{"formula": "a-Hf0.55Al0.25Si0.2OxNy (N/(N+O) = 0.28)", "xc": "r2SCAN", "remark": "a learned potential made the glass", "static relative permittivity": 15.4}
{"formula": "a-In0.72Sn0.16Al0.12O1.58", "xc": "r2SCAN", "remark": "a learned potential made the glass", "static relative permittivity": 18.1}
{"formula": "a-As21Ga14Ge20Se45", "xc": "r2SCAN", "remark": "a learned potential made the glass", "static relative permittivity": 14.7}
{"formula": "a-Zn0.4B0.39Si0.21O1.405", "xc": "r2SCAN", "remark": "a learned potential made the glass", "static relative permittivity": 6.46}
{"formula": "amorphous Hf46Al26La15Zr13 oxynitride with 34% N", "xc": "r2SCAN", "remark": "a learned potential made the glass", "static relative permittivity": 19.6}
{"formula": "amorphous Si76Sr14Al5B5 oxide", "xc": "r2SCAN", "remark": "a learned potential made the glass", "static relative permittivity": 5.30}
{"formula": "a-Si0.62Al0.27Ca0.11OxNy (N/(N+O) = 0.37)", "xc": "r2SCAN", "remark": "a learned potential made the glass", "static relative permittivity": 8.17}
{"formula": "a-As19Sb22Se59", "xc": "r2SCAN", "remark": "a learned potential made the glass", "static relative permittivity": 18.2}